Simulation summary

Cu₂HgSnTe₃S [Cm, monoclinic] (at 300 K) was studied in r²SCAN+rVV10, where its phonon frequency below which 50% of the heat is carried equals 21 cm⁻¹ and its phonon frequency below which 90% of the heat is carried equals 67 cm⁻¹.